Calculated properties

α-In₂Se₃-type single layer of GaInSe₂Te whose five atomic planes run Se, Ga, Te, In, Se from the bottom up, uniform polarization switching at frozen lattice from the bottom-fourfold, top-sixfold state, s is the path length over every atom, polar form with fourfold metal below by r2SCAN+rVV10 (remark: not checked against measurements; rough, as the gap is nearly or fully closed) → V(top vacuum) − V(bottom vacuum) at s = 4.59 Å 1.02 V
amorphous ternary oxide containing gallium and zinc in a mole ratio of 1 to 1, O atom (bonded to 1 Ga and 2 Zn; 2.93 Å from the defect) at an O vacancy holding two H (charge +2; as one H on metal and a hydroxyl; the missing O was bonded to 1 Ga and 2 Zn; nearest metals Ga at 1.7 Å, Zn at 2.1 Å, Zn at 2.1 Å, Zn at 2.9 Å and Zn at 3.8 Å) by r2SCAN (remark: such values missed their lab check; a learned potential made the glass) → ¹⁷O QCC (C_Q) 4.82 MHz, EFG asymmetry parameter η 0.34
wurtzite GaN (space group P63mc), Ca on Ga's site next to interstitial F, charge -2, Cs symmetry, local vibrational mode: the 3rd highest of 8 found about its light atoms, mostly of atoms other than the defect's F by RPBE at r2SCAN's lattice (remark: further local modes may be missing) → ω_harm 777 cm^-1
surface-fluorinated α-Al₂O₃(0001), 10.2 F nm⁻², reaction Al* + F* + HBr(g) → AlBr* + HF(g) at a top Al atom (originally bonded to 3 F and 3 O), reconstructed surface, 1.37 nm² cell by rev-vdW-DF2//r2SCAN+rVV10 (remark: not checked against measurements; the surface has many rebuilt forms, and lower ones may exist) → reaction energy of the ligand's uptake -0.02 eV
hydroxyl-covered wurtzite-type ZnO(0001) bearing 5.6 bridge-bonded OH groups per square nanometer, Al atom (in C2H6Al; bonded to 2 C, and to 2 O of the surface) of reacted AlMe3 (split into C2H6Al (on O) and CH3 (on Zn)), areal coverage of 0.92 per square nanometer by r2SCAN ΔSCF on r2SCAN+rVV10 geometries (remark: its lab check passed, but had no case like this; the slab has an unscreened polarization field; the slab's own field lowers the top's lines by roughly 0.2 eV against the substrate's; its calibration, in a metal, may not carry over; other products may be lower) → binding energy Eb of the aluminum 2p3/2 level with respect to the vacuum level of the surface without adsorbates (calibrated to one measured line) 76.11 eV
CdTe (space group F-43m), Al on Cd's site at the Te core of the 30° Shockley partial, Burgers vector 1/6⟨112⟩, line along ⟨110⟩, glide plane (111), lowest core structure found, one defect per 18.5 Å of line by r2SCAN (remark: this method missed its lab check in Si; includes the potential of a charged line, which depends on the cell) → defect–dislocation binding energy for q = +1, positive for attraction 0.51 eV
amorphous ternary oxide containing indium and zinc in a mole ratio of 1 to 1, O atom (bonded to 3 In and 1 Zn; 3.78 Å from the defect) at interstitial H (charge +1; as a hydroxyl; nearest metals Zn at 2.5 Å, Zn at 2.5 Å, In at 2.7 Å, In at 3.0 Å and In at 3.0 Å) by r2SCAN (remark: not checked against measurements; a learned potential made the glass; without the cell's charged background, about 0.2 eV higher per unit of positive charge; with the core hole its sign may differ) → initial-state O 1s core-level shift (CLS) from the mean O binding energy in the defect-free film -0.27 eV, O 1s binding energy shift without final-state effects, relative to the same atom in the absence of the defect 0.00 eV
amorphous ternary oxide containing gallium and zinc in a mole ratio of 1 to 2, Ga atom (bonded to 4 O; 3.57 Å from the defect) at interstitial H (charge -1; as H on metal; nearest metals Zn at 1.6 Å, Zn at 1.6 Å, Ga at 3.0 Å, Zn at 3.5 Å and Zn at 3.6 Å) by HSE06 on r2SCAN geometries (remark: such values missed their lab check; a learned potential made the glass; usually not the lowest form at this charge; includes a lasting rearrangement of the glass) → nuclear quadrupole coupling constant C_Q of ⁷¹Ga -16.0 MHz
amorphous ternary oxide containing gallium and zinc in a mole ratio of 2 to 1, O atom (of those within 4 Å) whose 1s level changes most at interstitial H (charge -1) by HSE06 on r2SCAN geometries (remark: such values missed their lab check; a learned potential made the glass; some sites include a lasting rearrangement of the glass; most sites probably have a lower form) → site-averaged magnitude of C_Q for ¹⁷O (32 sites) 4.54 MHz, 32-site minimum of the magnitude of C_Q = eQV_zz/h for O-17 2.11 MHz, ¹⁷O C_Q magnitude (max of 32 sites) 6.61 MHz, standard deviation (1σ) of the magnitude of the ¹⁷O quadrupolar coupling constant C_Q over 32 sites 1.32 MHz, average magnitude of C_Q = e²qQ/h for ¹⁷O over the 14 sites with a bonding environment of 2 Ga and 1 Zn 4.96 MHz, average magnitude of C_Q = e²qQ/h for ¹⁷O over the 4 sites with a bonding environment of 2 Ga and 2 Zn 2.63 MHz
amorphous In-Ga oxide (In:Ga = 1:1), Ga atom (bonded to 4 O; to 5 O without the defect; 2.74 Å from the defect) at an O vacancy holding one H (charge -1; as H on metal; the missing O was bonded to 1 In and 3 Ga; nearest metals In at 1.5 Å, Ga at 1.7 Å, Ga at 2.1 Å, Ga at 2.7 Å and Ga at 3.0 Å) by HSE06 on r2SCAN geometries (remark: such values missed their lab check; a learned potential made the glass; metals trap two of the electrons, and in HSE06 such forms are almost never as stable as charge +1; includes a lasting rearrangement of the glass; the sign means little, as η is near 1) → nuclear quadrupole coupling constant C_Q of ⁷¹Ga -17.2 MHz
reaction Ir(acac)(CO)2* + O* → Ir(acac)(CO)* + CO2* on Ir(100), acac: acetylacetonate by RPBE//rev-vdW-DF2 (remark: this method puts whole depositions too far uphill) → surface reaction energy ΔE, each adsorbate in its own cell 0.42 eV
gallium(III) arsenide, vacancy–C defect pair (V_As–C_As), charge -1, spin 1/2, about C1 symmetry, nucleus: Ga with 3 As at 2.50 to 2.65 Å and 1 Ga at 2.84 Å, 3.51 Å from the atom with the most spin by DD-PBE0 on HSE06 geometries (remark: this charge is never the stable one) → net spin within the atom's Voronoi cell 0.045 electrons
amorphous mixed oxide of indium, gallium and zinc in the atomic proportions 3:1:1, In atom (with a share of the trapped electrons; neighbours O at 2.09, 2.17, 2.26 and 2.31 Å; nearest metal In at 2.85 Å; 1.78 Å from the defect) at an O vacancy (charge 0; the missing O was bonded to 4 In; nearest metals In at 1.8 Å, In at 1.9 Å, In at 2.3 Å, In at 2.8 Å and Zn at 3.8 Å) by r2SCAN ΔSCF (remark: not checked against measurements; a learned potential made the glass; the structure isn't a minimum in HSE06; includes a lasting rearrangement of the glass) → In 3d BE shift vs. mean In BE of the defect-free film -0.08 eV
β-phase Si₃N₄ (0001) surface with areal densities of 6.0 NH₂/nm² and 6.0 NH/nm², loss peak (mostly the bend of NH bonded to two Si) in the infrared difference spectrum (after less before, reacting groups only, field normal to the surface, 20 cm-1 line width) of the step N-HfCl3* + N2H4 → N-HfCl2(NHNH2)* + HCl (earlier: HfCl4 binds at N-H and loses Cl as HCl), A_cell = 1.5 nm² by r2SCAN+rVV10 (remark: such values missed their lab check in r2SCAN+rVV10; the product may have lower forms) → harmonic vibrational wavenumber ν̃ 1212 cm^-1
HZO (space group No. 7), vacancy–vacancy defect pair (V_Zr–V_O), O site, 1 Hf + 2 Zr neighbours at a mean 2.11 Å, net moment 0 μB at charge 0 and 1 μB at charge -1 by DD-r2SCAN (remark: one charge is never the lowest (negative U)) → generalized coordinate change ΔQ, charge states 0/-1 3.83 amu^½ Å, maximum displacement of any atom between the q = 0 and q = -1 geometries 0.55 angstrom
reaction Ru(cymene)(tmm)* → Ru(tmm)* + cymene* on Ru(0001) precovered with 5.0 H per nm², 1.59 nm² cell, cymene: p-cymene, tmm: trimethylenemethane by r2SCAN+rVV10//rev-vdW-DF2 (remark: the same calculation in rev-vdW-DF2 missed its lab check on clean surfaces' barriers; the search may have missed a lower arrangement of the layer; any barrier to entering the layer is left out; the saddle is mainly another motion than the bond's breaking) → transition-state level on the energy profile, with the gas-phase reactant as zero -1.21 eV